Q: What does r2SCAN+rVV10 give for TaNi2Te2Se in P21/m?
A: The resistivity times mean free path along worst axis is 89.2 ×10⁻¹⁶ Ω m².

Task: estimate the r²SCAN result for Mg₁₄MnAl in P6̄m2.
Answer: resistivity times mean free path along worst axis 20.0 ×10⁻¹⁶ Ω m² and spin polarisation of current 5 %

Task: estimate the r²SCAN result for Rh2Zn in C2/m.
Answer: resistivity times mean free path along worst axis 24.0 ×10⁻¹⁶ Ω m²

Task: estimate the r²SCAN result for Zr₂PdZn₂ in C2/m.
Answer: resistivity times mean free path along worst axis 20.2 ×10⁻¹⁶ Ω m²